DFT results

crystal; space group; case; theory; result
SrSc2SnO6; R3; at 4 GPa; r2SCAN meta-GGA; static dielectric constant 14.3
Sn2ZrS5Se; P3m1; -; HSE06+D3(BJ); computed smallest direct gap 2.063 eV